First-principles data

ωB97X-D3(BJ) run on gaseous Rh(MeCp)(CO)2⁺, doublet, cation of: dicarbonyl(methylcyclopentadienyl)rhodium finished: minimum center–ligand bond length r(Rh–C) = 1.959 Å, longest Rh–C distance from the central atom to a ligand = 2.260 Å, ∠C–Rh–C = 96 °, C-Rh-MeCp angle = 130 degrees
PBE0-D3(BJ) run on gaseous Rh(MeCp)(CO)2 finished: shortest Rh-C distance, centre to ligand = 1.846 Å, maximum centre–ligand Rh–C bond distance = 2.286 Å, IAO atomic charge at the Rh center = 0.54 e, q(Rh) of the central atom from Bader analysis = 0.47 e
ωB97X-D3(BJ) run on gaseous RhCp(C2H4)2⁻, doublet, anion of: (cyclopentadienyl)bis(ethylene)rhodium (remark: the ion is at best metastable) finished: minimum center–ligand bond length r(Rh–C) = 2.080 Å, longest Rh–C distance from the central atom to a ligand = 2.684 Å, C2H4-Rh-C2H4 angle = 101 degrees, smallest C2H4-Rh-Cp angle = 129 degrees, largest C2H4-Rh-Cp angle = 130 degrees